DFT results

crystal  symmetry  case  method  remark  result
skippenite (Bi2TeSe2)  R-3m  Te on Bi's site  DD-RSH-CAM  -  (-/+) thermodynamic transition level above the valence band edge 0.73 eV; (-/+) thermodynamic transition level below the conduction band edge 0.36 eV
tetragonal BaRhN  P4_2/mmc, no. 131  (101) surface plane, outermost layer a half-occupied layer of Rh, subsurface Ba  DFT-r2SCAN  -  isotropic surface stress f (tensile positive) 1.0 N/m
monoclinic NiCrTe4  P2/m, no. 10  -  r2SCAN+rVV10  -  exfoliation energy (E_exf) 29.3 meV/Å^2; E_exf 127 meV/atom; E_exf (unrelaxed layer) 38.0 meV/Å^2; monolayer DOS at EF 0.21 per eV per atom; monolayer WF 5.15 eV
bixbyite Y2O3  -  Si substitutional on Y (SiY)  DFT-r2SCAN  -  metastable (0/+) thermodynamic transition level above the valence band edge 4.15 eV; metastable (-/0) thermodynamic transition level above the valence band edge 3.70 eV
α-Mg3Bi2  -  (0001) surface plane, outermost layer Mg, subsurface Bi, from the bulk band edges  DFT-HSE06  -  ionization energy 3.46 eV
trigonal Sr3Mg2Cu2Sb4  P-3m1, no. 164  (0001) surface plane, outermost layer Mg, subsurface Sb  r2SCAN+rVV10  -  isotropic surface stress f (tensile positive) 0.2 N/m
K3O(NO2)  I4cm  (310) surface, ending in O over half a plane of N, O, K, K and K2O2, from the bulk band edges  DFT-HSE06  -  ionization energy 3.15 eV
CaGe2O5  Pbam  Ge on Ca's site  r2SCAN with HSE06 band edges  -  emission FWHM at 300 K for hole capture in charge state 0 0.67 eV
orthorhombic ordered InAs0.75P0.25  Pmm2, no. 25  -  r2SCAN+rVV10 with HSE06 band edges  -  p-type doping limit above the VBM -0.53 eV; n-type Fermi-level limit below the conduction band edge -1.10 eV
rutile SnO2  P42/mnm  F on O's site next to a vacancy of Sn  DFT-r2SCAN  F_O–v_Sn can rearrange into a lower defect  lowest obtained energy ΔE_min at 3.61 Å defect spacing and charge -3, measured from the closest-pair configuration 1.40 eV; lowest obtained energy ΔE_min at 3.81 Å defect spacing and charge -3, measured from the closest-pair configuration 1.45 eV; lowest obtained energy ΔE_min at 4.26 Å defect spacing and charge -3, measured from the closest-pair configuration 1.64 eV; lowest obtained energy ΔE_min at 4.67 Å defect spacing and charge -3, measured from the closest-pair configuration 1.29 eV; lowest obtained energy ΔE_min at 4.83 Å defect spacing and charge -3, measured from the closest-pair configuration 1.52 eV
tetragonal Cu2BeSiTe4  I-42m, no. 121  (001) surface plane, outermost layer a half-occupied layer of Cu, subsurface 2 Te  r2SCAN+rVV10  -  displacement of surface copper atoms away from the middle of the slab -1.07 Å
rhombohedral K4BeP2  R-3m, no. 166  Ni substitutional on Be (NiBe), growth conditions most conducive to defect formation  r2SCAN+rVV10 with HSE06 band edges  further charges may be stable  formation energy at the VBM for charge state +2 0.72 eV; formation energy at the VBM for charge state +1 0.40 eV; formation energy at the VBM for charge state 0 0.27 eV; formation energy at the VBM for charge state -1 2.04 eV; formation energy at the VBM for charge state -2 4.82 eV